Computed values

MgPbZn2Te4 (P-4m2) | r2SCAN | density 5.320 g/cc | mean nearest-neighbor separation 2.748 Å | a 4.481 Å | lattice parameter c 13.56 Å | average distance from the Pb site to its 4 nearest neighbors 3.134 Å